- LiPaN2 (lithium protactinium nitride) [I41/amd, no. 141]: r²SCAN energy given off on taking up solid Mg 0.00 eV per Mg atom, mass that the first step takes up as Mg 0.0 %
- BHf2Sb [P63/mmc, no. 194]: r²SCAN (remark: the crystal is unstable) energy given off on taking up solid Mg 0.55 eV per Mg atom
- HoB3 (holmium boride) [Pmc21, no. 26]: r²SCAN (remark: the crystal is unstable) energy given off on taking up solid Mg 0.02 eV per Mg atom
- BaThN2 (barium thorium nitride) [P63/mmc, no. 194]: r²SCAN energy given off on taking up solid Mg 0.16 eV per Mg atom, mass that the first step takes up as Mg 6.1 %
- PaNi2OsBe2 intermetallic [Cmmm, no. 65]: r²SCAN energy given off on taking up solid Mg 0.00 eV per Mg atom, mass that the first step takes up as Mg 0.0 %
- ThNi2RuBe2 intermetallic [Cmmm, no. 65]: r²SCAN (remark: the crystal is unstable) energy given off on taking up solid Mg 0.22 eV per Mg atom
- Ti4Tc2O (titanium technetium oxide) [Fd-3m, no. 227]: r²SCAN (remark: the crystal is unstable) energy given off on taking up solid Mg 1.86 eV per Mg atom
- Hf3TaN [Pm-3m]: r²SCAN energy given off on taking up solid Mg 0.00 eV per Mg atom, mass that the first step takes up as Mg 0.0 %